Computed values

When a nanosheet of FeNi3S4 is calculated with GGA-PBE (remark: doubtful: the cell and its end members may not have kept one structure), the E_mix (reference: FeS and NiS sheets of the same type) is -25.32 meV atom⁻¹.
When a nanosheet of FeNiS2 is calculated with GGA-PBE (remark: doubtful: the cell and its end members may not have kept one structure), the E_mix (reference: FeS and NiS sheets of the same type) is -0.283 meV atom⁻¹.